formula, space group, system, method, remark, result
BaSrBi2O6, "P21, No. 4", 300 K, r2SCAN, -, "κL 1.5 W/m·K; monoisotopic lattice thermal conductivity 1.5 W/m·K; lattice thermal conductivity including grain-boundary scattering (100 nm grains) 1.3 W/m·K; thermal diffusivity of the lattice 0.68 mm²/s; volumetric heat capacity at constant volume 2.25 MJ/(m³ K); anharmonic linewidth/frequency (heat-capacity-weighted, %) 5.4"
Zr5Ge4, "P41212, No. 92", 300 K, r2SCAN, "metallic, and in good metals electrons carry most of the heat; the lattice part leaves out scattering by electrons, so may be too high", lattice thermal conductivity κL in the a direction 4.8 W/m·K; κ_lat (b axis) 4.8 W/m·K; lattice thermal conductivity κl in the c direction 4.2 W/m·K
bilayer ruthenate Ca3Ru2O7, -, 300 K, r2SCAN, -, "κL 5.8 W/m·K; monoisotopic lattice thermal conductivity 5.9 W/m·K; lattice thermal conductivity including grain-boundary scattering (100 nm grains) 4.0 W/m·K; thermal diffusivity of the lattice 2.1 mm²/s; volumetric heat capacity at constant volume 2.76 MJ/(m³ K); anharmonic linewidth/frequency (heat-capacity-weighted, %) 1.8"
defect chalcopyrite magnesium gallium selenide, -, 300 K, r²SCAN+rVV10, -, lattice thermal conductivity κL in the a direction 5.7 W/m·K; κ_lat (b axis) 5.7 W/m·K; lattice thermal conductivity κl in the c direction 8.5 W/m·K
CsGa3S5, P21/c, at 300 K, r²SCAN+rVV10, -, "κL 0.98 W/m·K; monoisotopic lattice thermal conductivity 0.98 W/m·K; lattice thermal conductivity including grain-boundary scattering (100 nm grains) 0.75 W/m·K; thermal diffusivity of the lattice 0.68 mm²/s; volumetric heat capacity at constant volume 1.43 MJ/(m³ K); anharmonic linewidth/frequency (heat-capacity-weighted, %) 1.9"
sanbornite (barium disilicate), -, 600 K, r2SCAN, -, "κL 1.6 W/m·K; monoisotopic lattice thermal conductivity 1.6 W/m·K; lattice thermal conductivity including grain-boundary scattering (100 nm grains) 1.5 W/m·K; thermal diffusivity of the lattice 0.66 mm²/s; volumetric heat capacity at constant volume 2.38 MJ/(m³ K); anharmonic linewidth/frequency (heat-capacity-weighted, %) 6.0"
trirutile magnesium bismuthate, -, 600 K, r2SCAN, -, "κL 5.9 W/m·K; monoisotopic lattice thermal conductivity 5.9 W/m·K; lattice thermal conductivity including grain-boundary scattering (100 nm grains) 4.1 W/m·K; thermal diffusivity of the lattice 1.9 mm²/s; volumetric heat capacity at constant volume 3.04 MJ/(m³ K); anharmonic linewidth/frequency (heat-capacity-weighted, %) 3.0"
bismuth nickel manganese oxide (Bi2NiMnO6), "C2/c, No. 15", 300 K, r²SCAN+U, -, "κL 2.5 W/m·K; monoisotopic lattice thermal conductivity 2.5 W/m·K; lattice thermal conductivity including grain-boundary scattering (100 nm grains) 1.9 W/m·K; thermal diffusivity of the lattice 0.89 mm²/s; volumetric heat capacity at constant volume 2.84 MJ/(m³ K); anharmonic linewidth/frequency (heat-capacity-weighted, %) 3.4"